Calculations on Ru(CO)4 adsorbed on Ru(0001) precovered with 7.9 O per nm² (1.02 nm² cell) with RPBE//rev-vdW-DF2 (remark: the same calculation in rev-vdW-DF2 missed its lab check on clean surfaces) yield an adsorption energy (negative if bound) of -0.89 eV.
With r2SCAN-D4/SMD//B3LYP-D4 with 12 explicit outer waters, we obtain for the reaction [SeO(OH)2](aq) ⇌ [SeO2(OH)]⁻(aq) + H⁺(aq) (remark: the same calculation in ωB97M-V/SMD missed its lab check; the method's mean absolute error on like measurements is 2.6 log units) a pKa at 25 °C of 1.6.
With r2SCAN+rVV10 on rescaled rev-vdW-DF2 geometries, we obtain for Cu substituting for one Si atom at a depth of 4.5 Å in Si-terminated CoSi2(111) (remark: the same calculation in rev-vdW-DF2 missed its lab check on pure metals; the thin clean slab is slightly more stable with its upper planes slid) a substitution energy (Cu taken from solid Cu, Si returned to solid Si) of 1.47 eV and a segregation energy (from the like site 6.1 Å deep, negative if this site is favored) of -0.01 eV.
Calculations on substitutional Li on the In site in zinc blende InAs (q = -2, n_def = 1 × 10²⁰ cm⁻³, no scattering by free carriers) with PBEsol (partly with r2SCAN force constants) + T-matrix and Boltzmann transport (remark: the same calculation in r2SCAN missed its lab check on dopants that give free carriers; the change in the bonds probably reaches beyond the atoms calculated; the host's gap nearly or wholly closes in this functional) yield a mean phonon-defect scattering rate from the mass change alone (0.5 THz) of 0.062 ns⁻¹, a mean phonon-defect scattering rate from the mass change alone (1 THz) of 1.3 ns⁻¹, a mean phonon-defect scattering rate from the mass change alone (1.5 THz) of 15 ns⁻¹ and a mean phonon-defect scattering rate from the mass change alone (2 THz) of 41 ns⁻¹.
With LAK on r2SCAN geometries, we obtain for a Zn atom (bonded to 4 O; 3.59 Å from the defect) at interstitial H (charge -1; as H on metal; nearest metals Zn at 1.7 Å, In at 1.8 Å, In at 2.4 Å, In at 3.1 Å and Zn at 3.6 Å) in non-crystalline In–Ga–Zn oxide with [In]:[Ga]:[Zn] = 2:1:2 (remark: such values missed their lab check; a learned potential made the glass; usually not the lowest form at this charge) a quadrupole coupling C_Q of ⁶⁷Zn of -23.7 MHz.
With HSE06 on r2SCAN+rVV10 geometries, we obtain for Mg-substituted m-phase Hf0.5Zr0.5O2 (P21/c) with a Mg cation fraction of 3.12% and a compensating O-vacancy fraction of 1.56% (in-plane cell vectors of the polar phase's (001) plane scaled by +1% biaxial strain, own orientation of lowest energy, one special quasi-random Zr16Hf15MgO63 cell) (remark: not checked against measurements) a calculated band gap (counting any defect levels) of 5.4 eV.
Calculations on tetragonal P42/nmc HfO2 (lattice-matched to the polar phase's (011) plane under -1% biaxial strain, in its own preferred orientation by energy) with r2SCAN+rVV10 (remark: not checked against measurements; the tetragonal cell is distorted, and is tetragonal only on average) yield a mean optical permittivity of 4.72.
Calculations on an isolated pair of neutral Mo and Rh atoms (lowest electronic state found, spin-unrestricted) with scalar-relativistic ωB97M-V (remark: unlike r2SCAN's) yield a net number of unpaired spins (0.45 Å apart) of 3, a net number of unpaired spins (0.6 Å apart) of 3 and a net number of unpaired spins (1.8 Å apart) of 1.
With DFT-PBEsol, we obtain for a 5-atom Ru cluster on Ir(111) (unreacted with the surface) (remark: the same calculation in r2SCAN+rVV10 missed its lab check) an energy of the heaped or upright form less the flat-lying form of 0.49 eV.
Calculations on Zr-substituted perovskite SrTiO3 (1 Zr on Ti sites per 4 formula units) (P4 phase, (001) film, biaxial strain of -2%, a ≤ b in pseudocubic notation) with DFT (LDA) (remark: not checked against measurements; for one orientation of the dopants) yield a lattice constant a of 3.830 Å, a lattice constant b of 3.830 Å, a lattice constant c of 4.003 Å, a volume per formula unit of 58.72 Å³ and a mean bond angle at the anions that join octahedra of 166.7 degrees.
With DD-PBE0 on r2SCAN+rVV10 geometries, we obtain for perovskite SrSnO3 ((111) film at -2% biaxial strain, space group P21/c) (remark: not checked against measurements) a calculated band gap of 4.5 eV.
With unimolecular rate theory on r2SCAN-D4//PBE0-D3(BJ), we obtain for gaseous CH3NHCH2CH2N(CH3)CH3 (partial pressure 10 Pa in 100 Pa of N2) (remark: the same calculation in ωB97M-V missed its lab check on main-group rates) a log10 of an upper bound on the total one-step unimolecular decomposition rate in s⁻¹ (100 °C) of -16.6, a log10 of an upper bound on the total one-step unimolecular decomposition rate in s⁻¹ (200 °C) of -8.7, a log10 of an upper bound on the total one-step unimolecular decomposition rate in s⁻¹ (300 °C) of -3.5, a log10 of an upper bound on the total one-step unimolecular decomposition rate in s⁻¹ (400 °C) of 0.1 and a temperature at which an upper bound on the total one-step unimolecular decomposition rate reaches 0.01 s⁻¹ of 340 °C.